Computed values

crystal, case, functional, remark, initial-state In 1s core-level binding energy shift relative to the In average in the defect-free film [eV], "In 1s binding energy shift in the initial-state approximation, relative to the same atom without the defect [eV]"
amorphous InGaZnO4 of low density (5.24 g/cm³), "In atom (bonded to 5 O; 3.91 Å from the defect) at interstitial H (charge -1; as H on metal; nearest metals Zn at 1.8 Å, In at 1.9 Å, In at 2.8 Å, Ga at 2.8 Å and In at 3.1 Å)", r²SCAN, "not checked against measurements; a learned potential made the glass; usually not the lowest form at this charge; without the cell's charged background, about 0.2 eV higher per unit of positive charge; with the core hole its sign may differ", 0.00, 0.11